Simulation summary

C8H21Cl2NOPdS2 [P-1] by r²SCAN+rVV10 shifted to the HSE06 gap → photon energy at which the direct absorption coefficient reaches 1 μm⁻¹ 3.98 eV, calculated blueshift of the absorption onset from the bandgap 0.01 eV, photon energy at which the direct absorption coefficient reaches 10 μm⁻¹ 4.01 eV, direct optical absorption coefficient α at λ = 589 nm 0.00 per μm, theoretical maximum power conversion efficiency of a 0.5 μm thick solar cell from direct absorption 0.0 %
ScAg2Cl5 [Cmcm] by r²SCAN+rVV10 shifted to the HSE06 gap → photon energy at which the direct absorption coefficient reaches 1 μm⁻¹ 4.33 eV, calculated blueshift of the absorption onset from the bandgap 0.27 eV, photon energy at which the direct absorption coefficient reaches 10 μm⁻¹ 4.51 eV, direct optical absorption coefficient α at λ = 589 nm 0.00 per μm, theoretical maximum power conversion efficiency of a 0.5 μm thick solar cell from direct absorption 0.0 %
KNa2PS4 [I-42m] by r²SCAN+rVV10 shifted to the HSE06 gap → photon energy at which the direct absorption coefficient reaches 1 μm⁻¹ 4.55 eV, calculated blueshift of the absorption onset from the bandgap 0.85 eV, photon energy at which the direct absorption coefficient reaches 10 μm⁻¹ 5.39 eV, direct optical absorption coefficient α at λ = 589 nm 0.00 per μm, theoretical maximum power conversion efficiency of a 0.5 μm thick solar cell from direct absorption 0.0 %
VLi2Rb3F9 [C2/m] by r²SCAN+U shifted to the HSE06 gap → photon energy at which the direct absorption coefficient reaches 1 μm⁻¹ 3.42 eV, calculated blueshift of the absorption onset from the bandgap 0.07 eV, photon energy at which the direct absorption coefficient reaches 10 μm⁻¹ 6.51 eV, direct optical absorption coefficient α at λ = 589 nm 0.00 per μm, theoretical maximum power conversion efficiency of a 0.5 μm thick solar cell from direct absorption 0.2 %
CsRb(NO3)2 [C2/c] by r²SCAN shifted to the HSE06 gap → photon energy at which the direct absorption coefficient reaches 1 μm⁻¹ 6.54 eV, calculated blueshift of the absorption onset from the bandgap 1.35 eV, photon energy at which the direct absorption coefficient reaches 10 μm⁻¹ 6.68 eV, direct optical absorption coefficient α at λ = 589 nm 0.00 per μm, theoretical maximum power conversion efficiency of a 0.5 μm thick solar cell from direct absorption 0.0 %
CsTl2UCl6 [R3] by r²SCAN+U shifted to the HSE06 gap → photon energy at which the direct absorption coefficient reaches 1 μm⁻¹ 2.94 eV, calculated blueshift of the absorption onset from the bandgap 0.09 eV, photon energy at which the direct absorption coefficient reaches 10 μm⁻¹ 3.61 eV, direct optical absorption coefficient α at λ = 589 nm 0.00 per μm, theoretical maximum power conversion efficiency of a 0.5 μm thick solar cell from direct absorption 5.1 %
LuCaNaH6 [P-6] by r²SCAN shifted to the HSE06 gap → photon energy at which the direct absorption coefficient reaches 1 μm⁻¹ 4.79 eV, calculated blueshift of the absorption onset from the bandgap 0.56 eV, photon energy at which the direct absorption coefficient reaches 10 μm⁻¹ 4.84 eV, direct optical absorption coefficient α at λ = 589 nm 0.00 per μm, theoretical maximum power conversion efficiency of a 0.5 μm thick solar cell from direct absorption 0.0 %
Fr2MgF4 [I4/mmm] by r²SCAN shifted to the HSE06 gap → photon energy at which the direct absorption coefficient reaches 1 μm⁻¹ 7.61 eV, calculated blueshift of the absorption onset from the bandgap 0.10 eV, photon energy at which the direct absorption coefficient reaches 10 μm⁻¹ 8.49 eV, direct optical absorption coefficient α at λ = 589 nm 0.00 per μm, theoretical maximum power conversion efficiency of a 0.5 μm thick solar cell from direct absorption 0.0 %
LaPb2RbBr8 [P2/m] by r²SCAN+rVV10 shifted to the HSE06 gap → photon energy at which the direct absorption coefficient reaches 1 μm⁻¹ 4.22 eV, calculated blueshift of the absorption onset from the bandgap 0.41 eV, photon energy at which the direct absorption coefficient reaches 10 μm⁻¹ 4.40 eV, direct optical absorption coefficient α at λ = 589 nm 0.00 per μm, theoretical maximum power conversion efficiency of a 0.5 μm thick solar cell from direct absorption 0.0 %
La2SF4 [P4_2/mnm] by r²SCAN shifted to the HSE06 gap → photon energy at which the direct absorption coefficient reaches 1 μm⁻¹ 5.18 eV, calculated blueshift of the absorption onset from the bandgap 0.02 eV, photon energy at which the direct absorption coefficient reaches 10 μm⁻¹ 5.35 eV, direct optical absorption coefficient α at λ = 589 nm 0.00 per μm, theoretical maximum power conversion efficiency of a 0.5 μm thick solar cell from direct absorption 0.0 %
(NH3)2·H2O [P2_1/c] by r²SCAN+rVV10 shifted to the HSE06 gap → photon energy at which the direct absorption coefficient reaches 1 μm⁻¹ 6.33 eV, calculated blueshift of the absorption onset from the bandgap 0.03 eV, photon energy at which the direct absorption coefficient reaches 10 μm⁻¹ 7.44 eV, direct optical absorption coefficient α at λ = 589 nm 0.00 per μm, theoretical maximum power conversion efficiency of a 0.5 μm thick solar cell from direct absorption 0.0 %
ZnMg3O4 [Cmmm] by r²SCAN shifted to the HSE06 gap → photon energy at which the direct absorption coefficient reaches 1 μm⁻¹ 5.73 eV, calculated blueshift of the absorption onset from the bandgap 0.43 eV, photon energy at which the direct absorption coefficient reaches 10 μm⁻¹ 6.18 eV, direct optical absorption coefficient α at λ = 589 nm 0.00 per μm, theoretical maximum power conversion efficiency of a 0.5 μm thick solar cell from direct absorption 0.0 %
Zn3MgO4 [Pmn2_1] by r²SCAN shifted to the HSE06 gap → photon energy at which the direct absorption coefficient reaches 1 μm⁻¹ 3.23 eV, calculated blueshift of the absorption onset from the bandgap 0.02 eV, photon energy at which the direct absorption coefficient reaches 10 μm⁻¹ 3.90 eV, direct optical absorption coefficient α at λ = 589 nm 0.00 per μm, theoretical maximum power conversion efficiency of a 0.5 μm thick solar cell from direct absorption 2.6 %
C5H9N9O2S [P-1] by r²SCAN+rVV10 shifted to the HSE06 gap → photon energy at which the direct absorption coefficient reaches 1 μm⁻¹ 4.03 eV, calculated blueshift of the absorption onset from the bandgap 0.34 eV, photon energy at which the direct absorption coefficient reaches 10 μm⁻¹ 4.16 eV, direct optical absorption coefficient α at λ = 589 nm 0.00 per μm, theoretical maximum power conversion efficiency of a 0.5 μm thick solar cell from direct absorption 0.0 %
Cs4H5Se3O16As [P2_1] by r²SCAN shifted to the HSE06 gap → photon energy at which the direct absorption coefficient reaches 1 μm⁻¹ 6.75 eV, calculated blueshift of the absorption onset from the bandgap 0.90 eV, photon energy at which the direct absorption coefficient reaches 10 μm⁻¹ 7.24 eV, direct optical absorption coefficient α at λ = 589 nm 0.00 per μm, theoretical maximum power conversion efficiency of a 0.5 μm thick solar cell from direct absorption 0.0 %
N3SO2F [Cc] by r²SCAN+rVV10 shifted to the HSE06 gap → photon energy at which the direct absorption coefficient reaches 1 μm⁻¹ 6.15 eV, calculated blueshift of the absorption onset from the bandgap 0.08 eV, photon energy at which the direct absorption coefficient reaches 10 μm⁻¹ 6.82 eV, direct optical absorption coefficient α at λ = 589 nm 0.00 per μm, theoretical maximum power conversion efficiency of a 0.5 μm thick solar cell from direct absorption 0.0 %